Nb3Rh [Pm-3n, No. 223], [110] axis strained by +3%, remaining dimensions unchanged / GGA-PBE / average nearest-neighbour interatomic distance: 2.676 Å / min. Nb–1NN distance: 2.580 Å / maximum distance from Nb to its first-shell neighbors: 3.228 Å
WSeTe, 2D sheet / GGA-PBEsol / average nearest-neighbour interatomic distance: 2.594 Å / thickness excluding van der Waals radii: 3.492 Å / lattice parameter a: 3.383 Å / mean distance between the tungsten site and the 6 closest atoms: 2.621 Å
ordered SnS0.25Se0.5Te0.25 [Pmm2, No. 25], +2% (001) biaxial strain, out-of-plane dimension fixed / GGA-PBEsol / average nearest-neighbour interatomic distance: 2.904 Å / min. Sn–1NN distance: 2.789 Å / maximum distance from Sn to its first-shell neighbors: 3.269 Å
Mn5O8 [C2/m, No. 12], [010] axis strained by -3.6%, remaining dimensions unchanged / GGA-PBEsol (remark: doubtful: this method may have relaxed the cell to another structure than the given one) / average nearest-neighbour interatomic distance: 1.873 Å / min. O–1NN distance: 1.840 Å / maximum distance from O to its first-shell neighbors: 2.045 Å
Bi2Sb2Se3Te3 [R3m], +2% uniaxial strain along [1-100], other dimensions held / PBE+D3(BJ) / average nearest-neighbour interatomic distance: 2.989 Å / min. Sb–1NN distance: 2.987 Å / maximum distance from Sb to its first-shell neighbors: 3.044 Å
HfMoO5 [Pm], -4.5% uniaxial strain along [100], other dimensions held / GGA-PBE / average nearest-neighbour interatomic distance: 1.888 Å / min. Mo–1NN distance: 1.758 Å / maximum distance from Mo to its first-shell neighbors: 2.031 Å
CoAl7 [Pmmm, No. 47], +1.5% (001) biaxial strain, out-of-plane dimension fixed / GGA-PBEsol / average nearest-neighbour interatomic distance: 2.642 Å / min. Al–1NN distance: 2.473 Å / maximum distance from Al to its first-shell neighbors: 2.965 Å
ZnGeO3 [R32, No. 155], at the lattice parameters of ZnSiO3 / GGA-PBEsol / average nearest-neighbour interatomic distance: 1.872 Å / mean distance between the germanium site and the 6 closest atoms: 1.875 Å
WMo2ReTe8, 2D sheet / GGA-PBE / average nearest-neighbour interatomic distance: 2.708 Å / thickness excluding van der Waals radii: 3.720 Å / lattice parameter a: 3.517 Å / lattice parameter b: 12.44 Å / mean distance between the tellurium site and the 3 closest atoms: 2.729 Å
NbSiO4 [I41md, No. 109], at the lattice parameters of SiGeO4 / r²SCAN / average nearest-neighbour interatomic distance: 1.729 Å / mean distance between the niobium site and the 6 closest atoms: 1.948 Å
Ta2VTiSi4 [Pmm2, No. 25], +4.5% shear, axes [010] and [001] / r²SCAN / average nearest-neighbour interatomic distance: 2.555 Å / min. V–1NN distance: 2.509 Å / maximum distance from V to its first-shell neighbors: 3.061 Å
Mo3Co [Pm-3n, No. 223], at the lattice parameters of Mo3Ir / GGA-PBEsol / average nearest-neighbour interatomic distance: 2.541 Å / mean distance between the cobalt site and the 12 closest atoms: 2.760 Å
Ba2SbI [P3m1, No. 156], at the lattice parameters of Pb2SbI / GGA-PBEsol / average nearest-neighbour interatomic distance: 3.178 Å / average distance from the Ba site to its first coordination shell: 3.231 Å
SrIn2 [P63/mmc, No. 194], [1-100] axis strained by +2%, remaining dimensions unchanged / GGA-PBE / average nearest-neighbour interatomic distance: 3.169 Å / min. In–1NN distance: 3.053 Å / maximum distance from In to its first-shell neighbors: 3.868 Å
Ti3VWC5 [R3m], +4.5% shear strain between [0001] and [1-100] / GGA-PBE / average nearest-neighbour interatomic distance: 2.095 Å / min. C–1NN distance: 2.050 Å / maximum distance from C to its first-shell neighbors: 2.203 Å
ordered MoS0.5Se0.5Te [P3m1, No. 156], +2% (0001) biaxial strain, out-of-plane dimension fixed / r2SCAN+rVV10 / average nearest-neighbour interatomic distance: 2.607 Å / min. Se–1NN distance: 2.576 Å / maximum distance from Se to its first-shell neighbors: 2.576 Å
gamma-WO3, +3.6% shear, axes [010] and [100] / GGA-PBEsol (remark: doubtful: the cells may differ in a second way, such as a distortion that only some of them made, so their differences needn't come from the stated change) / average nearest-neighbour interatomic distance: 1.810 Å / min. W–1NN distance: 1.789 Å / maximum distance from W to its first-shell neighbors: 2.102 Å
ordered ReS1.5Se0.5 [P3m1, No. 156], at the lattice parameters of W2S3Se / PBE+D3(BJ) / average nearest-neighbour interatomic distance: 2.416 Å / mean distance between the rhenium site and the 6 closest atoms: 2.437 Å
PbFCl-type ZrOS, +2% (001) biaxial strain, out-of-plane dimension fixed / GGA-PBE / average nearest-neighbour interatomic distance: 2.404 Å / min. O–1NN distance: 2.224 Å / maximum distance from O to its first-shell neighbors: 2.224 Å
ordered CdSe0.5Te0.5 [R-3m, No. 166], +2.4% (0001) biaxial strain, out-of-plane dimension fixed / GGA-PBEsol / average nearest-neighbour interatomic distance: 2.925 Å / min. Te–1NN distance: 3.028 Å / maximum distance from Te to its first-shell neighbors: 3.028 Å
ordered ScSbSe0.5S0.5Te2 [Imm2, No. 44], at the lattice parameters of Ga2Sb2SeSTe4 / GGA-PBEsol / average nearest-neighbour interatomic distance: 2.837 Å / mean distance between the scandium site and the 6 closest atoms: 2.915 Å
ordered In0.5Ga0.5P0.5Sb0.5 [Pmm2, No. 25], at the lattice parameters of InGaAsSb / GGA-PBE / average nearest-neighbour interatomic distance: 2.614 Å / mean distance between the phosphorus site and the 4 closest atoms: 2.601 Å
Fe2NiPtB4 [Pm, No. 6], -3% (001) biaxial strain, out-of-plane dimension fixed / GGA-PBEsol / average nearest-neighbour interatomic distance: 1.927 Å / min. B–1NN distance: 1.787 Å / maximum distance from B to its first-shell neighbors: 2.262 Å
hcp La [P63/mmc, No. 194], uniaxially strained by -2.4% along [11-20] / GGA-PBEsol (remark: doubtful: the k-mesh, or the interpolation on it, may be too coarse) / average nearest-neighbour interatomic distance: 3.570 Å / min. La–1NN distance: 3.570 Å / maximum distance from La to its first-shell neighbors: 3.667 Å